We ran r2SCAN ΔSCF on r2SCAN+rVV10 geometries on a surface Cu atom (bonded to 9 Cu, and to O of the adsorbate; 0.1 Å above the adsorbate-free surface's top heavy atom) beside intact adsorbed iPrOH on Cu(111) (clean surface) (surface coverage 1.14 nm⁻²) and found that its core-level Cu 2p3/2 binding energy (from the Fermi level, calibrated to one measured line) is 932.42 eV, its core-level Cu 2p3/2 binding-energy shift (relative to the substrate's own line) is -0.38 eV, its initial-state part of the Cu 2p3/2 shift (relative to the substrate's own line) is -0.38 eV and its final-state (screening) part of the Cu 2p3/2 shift (relative to the substrate's own line) is 0.00 eV.